First-principles data

Task: estimate the LDA result for AsBrTe [C2/m] (remark: doubtful: it includes the strain energy of another functional's geometry).
Answer: formation energy from the elements -0.34 eV per atom

Q: What does PBEsol give for Bi$_3$Ga$_4$N [Pm$\bar{3}$m]?
A: The formation energy from the elements is 0.62 eV per atom.